Computed values

formula & symmetry & method & result & observed \\
\hline
potassium chromite & Fd-3m & r2SCAN+U & density 4.29 g/cm³; energy above competing phases 164 meV/atom & - \\
KSrCoF6 & C2/m & r2SCAN+U & density 4.04 g/cm³; energy above competing phases 43 meV/atom & - \\
BaHgO$_2$ & P-6m2 & r2SCAN & density 6.56 g/cm³; energy above competing phases 25 meV/atom; cohesive energy 3.80 eV/atom & - \\
Li$_2$PbGeS$_4$ & I-42m & r2SCAN & density 4.18 g/cm³; energy above competing phases -14 meV/atom; cohesive energy 3.66 eV/atom & density = 4.244 g/cm³ (tetragonal, 173 K, calculated from X-ray cell) \\
NiAlGe & F-43m & r2SCAN & density 6.02 g/cm³; energy above competing phases 30 meV/atom; cohesive energy 4.46 eV/atom; states at Fermi level 0.33 per eV per atom & - \\
EuCo2Ni2B4 & P-4 & PBE & density 7.51 g/cm³; energy above competing phases 30 meV/atom; cohesive energy 5.55 eV/atom; states at Fermi level 0.67 per eV per atom & - \\
FePO4 & P63 & r2SCAN+U & density 2.37 g/cm³; energy above competing phases 37 meV/atom & FePO4 (phase not stated): density = 3.04 g/cm³ \\
RbKPd & Pnma & PBE & density 3.26 g/cm³; energy above competing phases 76 meV/atom; cohesive energy 1.71 eV/atom & - \\
NiFe$_2$WN$_4$ & I-42m & r2SCAN & density 7.57 g/cm³; energy above competing phases 75 meV/atom; cohesive energy 5.33 eV/atom; states at Fermi level 0.14 per eV per atom & - \\
CaZnSi & P6$_3$/mmc & PBE & density 3.47 g/cm³; energy above competing phases -53 meV/atom; cohesive energy 2.98 eV/atom; states at Fermi level 0.17 per eV per atom & - \\
Zr$_3$Pt$_3$Sb$_4$ & I-43d & r2SCAN & density 10.61 g/cm³; energy above competing phases 64 meV/atom; cohesive energy 5.34 eV/atom & - \\
FeSbO4 & Cmm2 & r2SCAN+U & density 6.02 g/cm³; energy above competing phases 7 meV/atom & FeSbO4 (rutile, P42/mnm): density = 6 g/cm³ (powder) \\
Ra$_2$CdAs$_2$ & Pnma & r2SCAN+rVV10 & density 6.76 g/cm³; energy above competing phases 12 meV/atom; cohesive energy 3.18 eV/atom & - \\
ScCrTi$_2$O$_6$ & P1 & r2SCAN+U & density 4.46 g/cm³; energy above competing phases 38 meV/atom & - \\
Co$_2$ICl$_3$ & C2 & r2SCAN & density 3.28 g/cm³; cohesive energy 3.25 eV/atom & - \\
BiZnO$_2$I & P4mm & r2SCAN+rVV10 & density 7.06 g/cm³; energy above competing phases 72 meV/atom; cohesive energy 3.50 eV/atom & - \\